## amorphous InGaZnO4, O atom (bonded to 3 In and 1 Zn; 3.55 Å from the defect) at interstitial H (charge -1; as a hydroxyl; nearest metals Zn at 2.4 Å, In at 2.6 Å, In at 2.6 Å, Zn at 2.8 Å and In at 3.2 Å)
LAK on r2SCAN geometries results
remark: such values missed their lab check; a learned potential made the glass; it may ionize in a larger cell; metals trap two of the electrons, and in HSE06 such forms are almost never as stable as charge +1; includes a lasting rearrangement of the glass; the sign means little, as η is near 1
nuclear quadrupole coupling constant C_Q of ¹⁷O: 2.12 MHz

## amorphous 2:1:1 indium-gallium-zinc oxide, O atom (neighbours Ga at 1.85 Å (which has 5 O), Zn at 2.10 Å (4 O), Zn at 2.10 Å (4 O), In at 2.17 Å (6 O); 2.37 Å from the defect) at interstitial H (charge -1; as H on metal; nearest metals In at 1.8 Å, Zn at 1.9 Å, Zn at 1.9 Å, Zn at 2.3 Å and Ga at 3.2 Å)
LAK on r2SCAN geometries results
remark: such values missed their lab check; a learned potential made the glass; usually not the lowest form at this charge
nuclear quadrupole coupling constant C_Q of ¹⁷O: 3.22 MHz
quadrupole asymmetry parameter η: 0.67

## amorphous In-Ga-Zn oxide (In:Ga:Zn = 3:1:2), O atom (bonded to 2 In and 1 Ga; 3.29 Å from the defect) at an O vacancy (charge +2; the missing O was bonded to 1 In, 1 Ga and 2 Zn; nearest metals Zn at 2.6 Å, Zn at 2.9 Å, Ga at 3.1 Å, In at 3.1 Å and In at 3.4 Å)
r2SCAN results
remark: such values missed their lab check; a learned potential made the glass; includes a lasting rearrangement of the glass
nuclear quadrupole coupling constant C_Q of ¹⁷O: 4.87 MHz
quadrupole asymmetry parameter η: 0.07

## amorphous 1:2:1 indium-gallium-zinc oxide, O atom (bonded to 1 In and 2 Ga; 3.37 Å from the defect) at interstitial H (charge -1; as a hydroxyl; nearest metals In at 2.5 Å, In at 2.6 Å, In at 2.6 Å, Ga at 2.9 Å and In at 3.0 Å)
HSE06 on r2SCAN geometries results
remark: such values missed their lab check; a learned potential made the glass; it may ionize in a larger cell; metals trap two of the electrons, and in HSE06 such forms are almost never as stable as charge +1; includes a lasting rearrangement of the glass
nuclear quadrupole coupling constant C_Q of ¹⁷O: -4.45 MHz

## amorphous In-Ga-Zn oxide (In:Ga:Zn = 10:1:1), O atom (bonded to 3 In and 1 Zn; 3.32 Å from the defect) at an O vacancy holding one H (charge +1; as H on metal; the missing O was bonded to 2 In and 1 Ga; nearest metals Ga at 2.0 Å, In at 2.4 Å, In at 2.7 Å, In at 3.1 Å and In at 3.3 Å)
r2SCAN results
remark: such values missed their lab check; a learned potential made the glass
nuclear quadrupole coupling constant C_Q of ¹⁷O: 2.21 MHz
quadrupole asymmetry parameter η: 0.82

## amorphous In-Ga-Zn oxide (In:Ga:Zn = 1:4:1), O atom (bonded to 3 Ga and 1 Zn; 2.39 Å from the defect) at an O vacancy (charge 0; the missing O was bonded to 3 Ga; nearest metals Ga at 1.5 Å, Ga at 1.7 Å, Ga at 2.3 Å, Ga at 3.1 Å and Zn at 3.1 Å)
r2SCAN results
remark: such values missed their lab check; a learned potential made the glass; the sign means little, as η is near 1
nuclear quadrupole coupling constant C_Q of ¹⁷O: 3.23 MHz
quadrupole asymmetry parameter η: 0.96

## amorphous InGaO_x (In/Ga = 3/1), O atom (neighbours Ga at 1.85 Å (which has 4 O), In at 2.17 Å (5 O), In at 2.23 Å (6 O), In at 2.56 Å (6 O); 2.81 Å from the defect) at interstitial H (charge -1; as H on metal; nearest metals In at 1.9 Å, In at 2.0 Å, Ga at 2.8 Å, Ga at 3.2 Å and In at 3.4 Å)
LAK on r2SCAN geometries results
remark: such values missed their lab check; a learned potential made the glass; usually not the lowest form at this charge
nuclear quadrupole coupling constant C_Q of ¹⁷O: -2.87 MHz
quadrupole asymmetry parameter η: 0.34

## amorphous In-Ga-Zn oxide (In:Ga:Zn = 1:1:2), O atom (bonded to 3 In and 1 Ga; 3.39 Å from the defect) at interstitial H (charge +1; as a hydroxyl; nearest metals Zn at 2.3 Å, In at 2.6 Å, In at 2.8 Å, Ga at 2.8 Å and Zn at 3.3 Å)
r2SCAN results
remark: such values missed their lab check; a learned potential made the glass
nuclear quadrupole coupling constant C_Q of ¹⁷O: 1.70 MHz
quadrupole asymmetry parameter η: 0.58

## amorphous In-Ga-Zn oxide (In:Ga:Zn = 1:1:4), O atom (bonded to 1 Ga and 2 Zn; 3.94 Å from the defect) at interstitial H (charge +1; as a hydroxyl; nearest metals Zn at 2.3 Å, Ga at 2.4 Å, Ga at 2.7 Å, Zn at 2.8 Å and Zn at 3.2 Å)
r2SCAN results
remark: such values missed their lab check; a learned potential made the glass; includes a lasting rearrangement of the glass
nuclear quadrupole coupling constant C_Q of ¹⁷O: 3.87 MHz
quadrupole asymmetry parameter η: 0.15

## amorphous In-Ga-Zn oxide (In:Ga:Zn = 1:3:2), O atom (bonded to 2 Ga and 1 Zn at 1.86 to 1.93 Å), defect-free, quenched sample 5
r2SCAN with semicore states results
remark: such values missed their lab check; a learned potential made the glass
nuclear quadrupole coupling constant C_Q of ¹⁷O: 4.87 MHz

## amorphous GaZnO_x (Ga/Zn = 1/2), O atom (bonded to 2 Ga and 2 Zn; to 1 Ga and 2 Zn without the defect; 2.73 Å from the defect) at an O vacancy holding two H (charge 0; as two H on metals; the missing O was bonded to 2 Ga and 1 Zn; nearest metals Ga at 1.8 Å, Zn at 2.0 Å, Zn at 2.5 Å, Zn at 2.6 Å and Zn at 3.5 Å)
HSE06 on r2SCAN geometries results
remark: such values missed their lab check; a learned potential made the glass; includes a lasting rearrangement of the glass
nuclear quadrupole coupling constant C_Q of ¹⁷O: -2.60 MHz

## amorphous 5:1:6 indium-gallium-zinc oxide, O atom (bonded to 4 Zn at 1.89 to 2.03 Å) (the lower in coupling of 2 such), quenched sample no. 2, free of defects
LAK on r2SCAN geometries results
remark: such values missed their lab check; a learned potential made the glass
nuclear quadrupole coupling constant C_Q of ¹⁷O: -1.07 MHz

## amorphous InZnO_x (In/Zn = 5/1), O atom (bonded to 4 In; 3.73 Å from the defect) at interstitial H (charge -1; as a hydroxyl; nearest metals Zn at 2.1 Å, In at 2.5 Å, In at 2.5 Å, In at 2.6 Å and In at 3.2 Å)
r2SCAN results
remark: such values missed their lab check; a learned potential made the glass; it may ionize in a larger cell; metals trap two of the electrons, and in HSE06 such forms are almost never as stable as charge +1
nuclear quadrupole coupling constant C_Q of ¹⁷O: 1.25 MHz
quadrupole asymmetry parameter η: 0.30

## amorphous 2:2:1 indium-gallium-zinc oxide, O atom (bonded to 2 In and 2 Ga; to 2 In and 1 Ga without the defect; 2.44 Å from the defect) at interstitial H (charge -1; as H on metal; nearest metals Ga at 1.8 Å, In at 2.0 Å, In at 2.7 Å, In at 3.0 Å and Ga at 3.0 Å)
r2SCAN results
remark: such values missed their lab check; a learned potential made the glass; usually not the lowest form at this charge
nuclear quadrupole coupling constant C_Q of ¹⁷O: 2.76 MHz
quadrupole asymmetry parameter η: 0.85

## amorphous InZnO_x (In/Zn = 1/3), O atom (bonded to 1 In and 3 Zn; 2.46 Å from the defect) at interstitial H (charge +1; as a hydroxyl; nearest metals Zn at 2.4 Å, Zn at 2.4 Å, Zn at 2.5 Å, Zn at 2.9 Å and Zn at 2.9 Å)
HSE06 on r2SCAN geometries results
remark: such values missed their lab check; a learned potential made the glass
nuclear quadrupole coupling constant C_Q of ¹⁷O: -1.12 MHz

## amorphous 2:1:2 indium-gallium-zinc oxide, O atom (bonded to 2 In, 1 Ga and 1 Zn; 2.75 Å from the defect) at an O vacancy (charge 0; the missing O was bonded to 1 In and 2 Ga; nearest metals Ga at 1.6 Å, Ga at 1.6 Å, In at 2.7 Å, Ga at 3.2 Å and Zn at 3.3 Å)
LAK on r2SCAN geometries results
remark: such values missed their lab check; a learned potential made the glass
nuclear quadrupole coupling constant C_Q of ¹⁷O: -1.81 MHz